Within r2SCAN+SOC, an Y dopant on a Hf site (3-fold site) in Hf4BiAsP2 [P-6m2] (sublattice concentration 1/16) is found to have a density of states within about 0.4 eV of the Fermi level of 0.313 states/eV per atom.